First-principles data

TiCoNi2Si2(100) slab in P21/m, 11.4 Å film by HISS -> density of electronic states g(E) within roughly 0.2 eV on either side of the Fermi level 0.455 states/eV per atom